DFT results

| crystal | space group | system | method | remark | result |
|---|---|---|---|---|---|
| 2H-YCuO2 | P63/mmc | H substituting for O, 1 in 16 | r2SCAN | - | a 3.558 Å; c-axis length 11.13 Å; mean nearest-neighbor distance d_NN of the dopant site 1.519 Å; relative change in volume per atom -0.356 % |
| rhombohedral CdK2Cs2P2 (11-20) surface | R-3m, #166 | 8.6 Å slab | PBEsol | - | E_vac − E_CBM 2.24 eV |
| BaPdIn | C2/m | (010) surface, 9.5 Å film | HSE06 | doubtful: it includes the strain energy of another functional's geometry | surface energy 0.74 J/m^2 |
| monoclinic Zn8Cu3Ca3 | C2/m, #12 | V_Zn^{×} (5-fold site), 28-atom supercell | v2-sregTM | - | density of states N(E) averaged over approximately E_F ± 0.4 eV 0.439 states/eV per atom |